r2SCAN+rVV10 predicts that bis(2,4-dimethylpentadienyl)ruthenium adsorbed on a full inhibitor layer of aniline (bound by aniline → C6H6N* + ½ H2; 5.4 per nm²), less one molecule per cell, on clean Cu(111) surface (1.48 nm² supercell) has a shortest distance from the molecule's C to an inhibitor's H of 2.51 Å, a height of the precursor's Ru above the undisturbed layer's top heavy atom of 3.6 Å and a net Bader charge of the adsorbed molecule of 0.01 e. r2SCAN+rVV10 gives bis(ethylcyclopentadienyl)ruthenium adsorbed on a full inhibitor layer of 1-octanethiol (bound by OctSH → C8H17S* + ½ H2; 5.6 per nm²), less one molecule per cell, on bare TiN(100) slab (1.78 nm² supercell) (remark: the reference layer relaxed to a lower form) a shortest distance from the molecule's C to an inhibitor's H of 2.55 Å, a height of the precursor's Ru above the undisturbed layer's top heavy atom of 2.5 Å and a net Bader charge of the adsorbed molecule of 0.01 e.